Computed values

* Y2CuB4O10 [P21/c]: r²SCAN+U electrons per atom (filled shells, O 2p) 4.9, band centre from the valence band top (filled shells, O 2p) -3.39 eV
* Ba2EuO4 [I4/mmm]: r2SCAN meta-GGA electrons per atom (filled shells, O 2p) 5.0, band centre from the Fermi level (filled shells, O 2p) -1.76 eV
* PdPt10In6 [C2/m]: r2SCAN meta-GGA electrons per atom (filled shells, Pd 4d) 9.4, band centre from the Fermi level (filled shells, Pd 4d) -2.85 eV, electrons per atom (filled shells, Pt 5d) 9.0, band centre from the Fermi level (filled shells, Pt 5d) -3.15 eV, electrons per atom (filled shells, In 5s) 1.1, band centre from the Fermi level (filled shells, In 5s) -6.54 eV
* iron disilicide [C2/m]: r2SCAN meta-GGA electrons per atom (filled shells, Fe 3d) 7.2, band centre from the Fermi level (filled shells, Fe 3d) -2.48 eV, electrons per atom (filled shells, Si 3p) 2.7, band centre from the Fermi level (filled shells, Si 3p) -5.07 eV
* VCo5Pt6 [Immm]: r2SCAN meta-GGA electrons per atom (filled shells, V 3d) 3.8, band centre from the Fermi level (filled shells, V 3d) -2.53 eV, electrons per atom (filled shells, Co 3d) 7.6, band centre from the Fermi level (filled shells, Co 3d) -2.71 eV, electrons per atom (filled shells, Pt 5d) 9.0, band centre from the Fermi level (filled shells, Pt 5d) -3.97 eV
* NbRuRhGa [F-43m]: r2SCAN meta-GGA electrons per atom (filled shells, Ga 4s) 1.1, band centre from the Fermi level (filled shells, Ga 4s) -8.03 eV, electrons per atom (filled shells, Ga 4p) 2.3, band centre from the Fermi level (filled shells, Ga 4p) -4.32 eV
* LaNiAl5 [P4/mmm]: r2SCAN meta-GGA electrons per atom (filled shells, La 5d) 3.0, band centre from the Fermi level (filled shells, La 5d) -2.63 eV, electrons per atom (filled shells, La 4f) 0.2, band centre from the Fermi level (filled shells, La 4f) -1.60 eV, electrons per atom (filled shells, Ni 3d) 8.9, band centre from the Fermi level (filled shells, Ni 3d) -2.68 eV
* PdPTe [Pbcn]: r²SCAN+rVV10 electrons per atom (filled shells, Pd 4d) 9.2, band centre from the valence band top (filled shells, Pd 4d) -3.07 eV, electrons per atom (filled shells, P 3p) 3.4, band centre from the valence band top (filled shells, P 3p) -4.16 eV, electrons per atom (filled shells, Te 5s) 1.8, band centre from the valence band top (filled shells, Te 5s) -11.31 eV
* Y4TiO4Se4 [C2/m]: r2SCAN meta-GGA electrons per atom (filled shells, Se 4p) 4.7, band centre from the valence band top (filled shells, Se 4p) -1.84 eV
* CrFeRuGe [F-43m]: r2SCAN meta-GGA electrons per atom (filled shells, Cr 3d) 5.0, band centre from the Fermi level (filled shells, Cr 3d) -2.32 eV, electrons per atom (filled shells, Fe 3d) 7.0, band centre from the Fermi level (filled shells, Fe 3d) -1.91 eV, electrons per atom (filled shells, Ru 4d) 7.5, band centre from the Fermi level (filled shells, Ru 4d) -3.27 eV
* Cs2LiScBi2 [Ibam]: r²SCAN+rVV10 electrons per atom (filled shells, Cs 5p) 6.0, band centre from the valence band top (filled shells, Cs 5p) -9.63 eV, electrons per atom (filled shells, Sc 3d) 1.6, band centre from the valence band top (filled shells, Sc 3d) -1.15 eV, electrons per atom (filled shells, Bi 6s) 1.7, band centre from the valence band top (filled shells, Bi 6s) -9.89 eV
* Zr3PN [Cmcm]: r2SCAN meta-GGA electrons per atom (filled shells, Zr 4d) 2.9, band centre from the Fermi level (filled shells, Zr 4d) -2.68 eV, electrons per atom (filled shells, P 3p) 3.7, band centre from the Fermi level (filled shells, P 3p) -4.29 eV, electrons per atom (filled shells, N 2p) 4.1, band centre from the Fermi level (filled shells, N 2p) -4.94 eV
* Y2Cu2Ag [Cmmm]: r2SCAN meta-GGA electrons per atom (filled shells, Y 4d) 2.2, band centre from the Fermi level (filled shells, Y 4d) -2.13 eV, electrons per atom (filled shells, Cu 3d) 9.7, band centre from the Fermi level (filled shells, Cu 3d) -3.44 eV, electrons per atom (filled shells, Ag 4d) 9.8, band centre from the Fermi level (filled shells, Ag 4d) -5.07 eV
* V5Fe6Sn [Immm]: r2SCAN meta-GGA electrons per atom (filled shells, V 3d) 3.9, band centre from the Fermi level (filled shells, V 3d) -2.38 eV, electrons per atom (filled shells, Fe 3d) 6.8, band centre from the Fermi level (filled shells, Fe 3d) -2.91 eV, electrons per atom (filled shells, Sn 5s) 1.4, band centre from the Fermi level (filled shells, Sn 5s) -8.96 eV
* VNiRhZn [P4mm]: r2SCAN meta-GGA electrons per atom (filled shells, Zn 3d) 10, band centre from the Fermi level (filled shells, Zn 3d) -7.36 eV
* Mn2Pt5Ge [Pbam]: r2SCAN meta-GGA electrons per atom (filled shells, Mn 3d) 5.5, band centre from the Fermi level (filled shells, Mn 3d) -3.14 eV, electrons per atom (filled shells, Pt 5d) 9.1, band centre from the Fermi level (filled shells, Pt 5d) -3.73 eV, electrons per atom (filled shells, Ge 4s) 1.4, band centre from the Fermi level (filled shells, Ge 4s) -10.13 eV